K2ThSnTe4 (space group P2/m)
functional: DFT-HSE06
calculated E_gap: 1.33 eV

SrTm2O4 (space group Pnma)
functional: DFT-HSE06
remark: 4f levels left out
calculated E_gap: 5.39 eV

Ba7Sn3N2 (space group Cmmm)
functional: DFT-HSE06
calculated E_gap: 0.00 eV

NaLa2InSe4 (space group P2/m)
functional: r²SCAN+rVV10
calculated E_gap: 0.90 eV

ZrNb3(PO4)6 (space group R3)
functional: DFT-HSE06
calculated E_gap: 0.93 eV

V2O3F (space group Cmcm)
functional: DFT-HSE06
calculated E_gap: 1.99 eV

Ce4O4Br3Cl (space group Amm2)
functional: DFT-HSE06
calculated E_gap: 3.23 eV

Rb5NaO2Se (space group P4/mmm)
functional: DFT-HSE06
calculated E_gap: 1.73 eV